When SiWO5 (space group Pm) is calculated with rev-vdW-DF2, the volume is 13.1 Å³ per atom.

We ran DFT-PBEsol on hexagonal lanthanum oxysulfide (-2.4% uniaxial strain along [0001]) and found that its hole mass (harmonic mean over directions) is 1.777 m_e, its energy relative to the unstrained cell is 4.428 meV/atom and its uniaxial stress, positive in tension is -2.937 GPa.